{"compound": "reaction TaF5* → TaF4* + F* on Al-terminated Al3Ta(110) precovered with 2.9 C2H5 per nm²", "system": "periodic surface cell of 1.4 square nanometres", "method": "rev-vdW-DF2", "stretched Ta-F bond length in the TS geometry (bond breaking) [Å]": 2.42, "imaginary frequency of the transition state (magnitude, rigid slab) [cm⁻¹]": 65, "net Bader charge of the adsorbate at the transition state [e]": -2.32, "ZPE correction to Ea,fwd [eV]": -0.02}